Calculated properties

crystal  system  theory  remark  result
CH2 on (2×1) Si0.5Ge0.5(100) with the dimer dangling bonds saturated by hydrogen, one H per dimer atom  coverage 0.82 per nm², reacted: CH3 (with H from the surface, on Si)  r2SCAN+rVV10  not checked against measurements; one random arrangement of the alloy; other products may be lower  reaction energy for chemisorption from the gas, with reaction at the surface (negative = exothermic) -4.78 eV
adsorbate-free Si(001)-(2×1)  reaction GeH3CH3(g) → GeH2CH3* + H* (dissociative adsorption) at neighbouring atoms of two dimers in one row (bare Si and bare Si), 2.36 nm² surface cell  RPBE//r2SCAN+rVV10  not checked against measurements; other bonds change too; the product isn't quite the equation's  energy of the product relative to the separated reactants -1.24 eV